{"compound": "SnHfO4", "space_group": "Cmmm", "method": "HSE06", "computed smallest direct gap [eV]": 3.778}
{"compound": "ordered Ge0.125Si0.875C", "space_group": "P3m1", "method": "r2SCAN", "computed smallest direct gap [eV]": 3.668}